DFT results

Within r2SCAN meta-GGA, a cobalt interstitial (Co_{i}) in NbSi2 [P6222, hexagonal] is found to have a Bader charge of Co of -1.83 e, a magnetic moment of Co of 0 μB, a relaxation volume of 12.5 Å³, a shortest Co-Si distance of 2.10 Å and a shortest Co-Nb distance of 2.68 Å.
Within r2SCAN on r2SCAN+rVV10 geometries, a surface Co atom (bonded to 9 Co, and to Cl of the adsorbate; 0.1 Å above the adsorbate-free surface's top heavy atom; one of 3 alike) beside the adsorbed product of the step MoO2Cl2 → MoO2Cl* + Cl* on adsorbate-free Co(0001) (adsorbate coverage of 1.19 per nm²) (remark: the product may have lower forms) is found to have a Bader charge of Co (ground state) of 0.13 e, a Bader charge of Co (with the core hole, counting its charge) of 0.00 e, a local spin moment of Co (ground state) of 1.86 μB, a local spin moment of Co (with the core hole) of 0.53 μB and a range of the initial-state Co 2p3/2 shifts over the like atoms (highest less lowest) of 0.07 eV.